Within r²SCAN+rVV10, the reaction Mo(CO)6 → Mo(CO)5* + CO* at a full inhibitor layer of benzotriazole (bound by benzotriazole → C6H5N3*; 2.0 per nm²) on clean (110) surface of molybdenum (slab cell with a surface area of 1.54 nm²) (remark: not checked against measurements; the inhibitors move aside, over an unknown barrier) is found to have a reaction energy (from the separated reactants to the adsorbed products) of -2.05 eV.

interstitial-type H defect near the boundary of non-crystalline HfO$_{2}$ on non-crystalline InGa$_{3}$Zn$_{2}$O$_{8}$ (on the a-InGa$_{3}$Zn$_{2}$O$_{8}$ side, 4.9 Å from interface 1, bonds: 1 O at charge +1, 1 Ga and 1 Zn at charge -1) was studied in HISS (remark: one site in one model; shallow levels aren't counted; its depth differs with its charge), where its stable charge across the gap of amorphous InGa3Zn2O8 equals 1 e.